Calculated properties

S substituting for Sc at the Σ3 (112)[1-10] symmetric tilt grain boundary in L12 Al3Sc, 0.61 solute atoms/nm²
functional: RPBE
remark: not checked against measurements
E$_{seg}$ (best site, relative to the matching site in bulk Al$_3$Sc, negative if bound): -1.68 eV